DFT results

formula, case, functional, remark, ⁶⁷Zn quadrupole coupling constant (C_Q) [MHz]
InGaZnO4 in a low-density amorphous state at 5.53 g/cm³, "Zn atom (bonded to 4 O; 3.74 Å from the defect) at interstitial H (charge -1; as a hydroxyl; nearest metals Ga at 2.3 Å, Zn at 2.4 Å, Zn at 2.7 Å, Ga at 2.8 Å and In at 2.9 Å)", LAK on r2SCAN geometries, "such values missed their lab check; a learned potential made the glass; metals trap two of the electrons, and in HSE06 such forms are almost never as stable as charge +1", 24.0